Computed values

When the (0 1 0) facet of orthorhombic Ge1 O4 Ti1 (Cmmm) (film 9.8 angstroms in thickness) is calculated with r²SCAN, the calculated lowest direct band-gap energy E<sub>dir</sub> is 1.171 eV.
We ran HSE06@PBE on the (11-20) surface of Zn4S3Se (P3m1) (3.8 Å film) and found that its calculated lowest direct band-gap energy E<sub>dir</sub> is 4.221 eV.
We ran HSE on the (11-20) facet of ferroelectric LiNbO<sub>3</sub> (R3c) (film 5.1 angstroms in thickness) and found that its calculated lowest direct band-gap energy E<sub>dir</sub> is 4.995 eV. Experiment gives bulk LiNbO3 (R3c) a smallest direct gap of 3.8 eV (single crystal, optical absorption).
When the (11-20) facet of trigonal InScO<sub>3</sub> (indium scandium oxide) (P3m1) (film 10.1 angstroms in thickness) is calculated with HSE, the calculated lowest direct band-gap energy E<sub>dir</sub> is 3.023 eV.